We ran r²SCAN on Ni2PrSb2 in P4/nmm and found that its ħω_p (intraband, unscreened) is 3.84 eV, its smallest eigenvalue of the unscreened plasma frequency tensor is 3.38 eV, its lowest plasmon energy is 15.19 eV, its solar absorptance αs (opaque) is 45 %, its visible light transmittance of a 10 nm film is 27 % and its bandwidth of hyperbolic dispersion is 0.00 eV.
We ran r²SCAN on Au4GaMg in Cmmm and found that its ħω_p (intraband, unscreened) is 7.74 eV, its smallest eigenvalue of the unscreened plasma frequency tensor is 7.19 eV, its −Re(ε)/Im(ε) at a wavelength of 633 nm is 1.1, its solar absorptance αs (opaque) is 24 %, its visible light transmittance of a 10 nm film is 29 % and its bandwidth of hyperbolic dispersion is 0.00 eV.
When Ag3Ga4La2Zn in P-4m2 is calculated with r²SCAN, the ħω_p (intraband, unscreened) is 4.87 eV, the smallest eigenvalue of the unscreened plasma frequency tensor is 4.11 eV, the lowest plasmon energy is 12.32 eV, the −Re(ε)/Im(ε) at a wavelength of 633 nm is 0.33, the solar absorptance αs (opaque) is 38 % and the visible light transmittance of a 10 nm film is 31 %.
We ran r²SCAN on Cu2PPt2 in Ccc2 and found that its ħω_p (intraband, unscreened) is 3.35 eV, its smallest eigenvalue of the unscreened plasma frequency tensor is 2.95 eV, its lowest plasmon energy is 16.55 eV, its solar absorptance αs (opaque) is 49 %, its visible light transmittance of a 10 nm film is 24 % and its bandwidth of hyperbolic dispersion is 0.00 eV.
We ran r²SCAN on Ni6SiZn5 in Immm and found that its ħω_p (intraband, unscreened) is 5.43 eV, its smallest eigenvalue of the unscreened plasma frequency tensor is 4.51 eV, its lowest plasmon energy is 15.80 eV, its −Re(ε)/Im(ε) at a wavelength of 633 nm is 0.57, its solar absorptance αs (opaque) is 37 % and its visible light transmittance of a 10 nm film is 37 %.
When IrPtRh in I4mm is calculated with r²SCAN, the ħω_p (intraband, unscreened) is 8.13 eV, the smallest eigenvalue of the unscreened plasma frequency tensor is 7.60 eV, the −Re(ε)/Im(ε) at a wavelength of 633 nm is 0.83, the solar absorptance αs (opaque) is 19 %, the visible light transmittance of a 10 nm film is 10 % and the bandwidth of hyperbolic dispersion is 0.00 eV.
We ran r²SCAN on Al2Mg2Zn in C2/c and found that its ħω_p (intraband, unscreened) is 5.46 eV, its smallest eigenvalue of the unscreened plasma frequency tensor is 4.56 eV, its lowest plasmon energy is 12.79 eV, its −Re(ε)/Im(ε) at a wavelength of 633 nm is 0.83, its solar absorptance αs (opaque) is 21 % and its visible light transmittance of a 10 nm film is 12 %.
We ran r²SCAN on La2Rh3IrP4 in P-4m2 and found that its ħω_p (intraband, unscreened) is 3.24 eV, its smallest eigenvalue of the unscreened plasma frequency tensor is 2.02 eV, its lowest plasmon energy is 17.96 eV, its solar absorptance αs (opaque) is 50 %, its visible light transmittance of a 10 nm film is 32 % and its bandwidth of hyperbolic dispersion is 0.00 eV.